First-principles data

formula  symmetry  case  theory  remark  result
ordered Mg0.4Hg0.6Te0.5S0.3Se0.2  No. 5  -  MS0  doubtful: it includes the strain energy of another functional's geometry  energy of formation -0.60 eV per atom
Na2S2O7  No. 2  neutral missing O atom (VO) (site 2 of 7), supercell of 44 atoms  TPSSh  -  calculated widest gap near the Fermi level 6.172 eV; calculated gap between filled and empty levels 6.172 eV
In5GaSb6  Pmm2  Pb substituting for In (site 1 of 3), 1 in 20  HSE06  doubtful: it includes the strain energy of another functional's geometry  substitution energy 1.15 eV
ordered Zr3Mo0.5W1.5  No. 38  -  PET-MAD-S 1.6 (machine-learned potential)  -  highest zone-centre vibration of the computed cell 191.1 cm⁻¹; energy of mixing from Zr3W2 and Zr3Mo2 in the I4/mmm structure 2.199 meV/atom